A surface Cu atom (bonded to 9 Cu, and to C and Co of the adsorbate; 0.1 Å above the adsorbate-free surface's top heavy atom) beside the adsorbed product of the step CoCp(CO)2 → Co(C5H5)(CO)* + CO* on pristine Cu(111) (coverage = 1.14/nm2) was studied in RPBE ΔSCF on r²SCAN+rVV10 geometries (remark: its lab check passed, but had no case like this; not fully relaxed in its magnetic state; the product may have lower forms), where its core-level Cu 2p3/2 binding energy (from the Fermi level, calibrated to one measured line) equals 932.96 eV and its core-level Cu 2p3/2 binding-energy shift (relative to the substrate's own line) equals 0.15 eV.